Simulation summary

When LaAlTe2 (Pm) (-3.6% uniaxial strain along [001], other dimensions held) is calculated with r²SCAN+SOC, the computed band gap is 0.53 eV.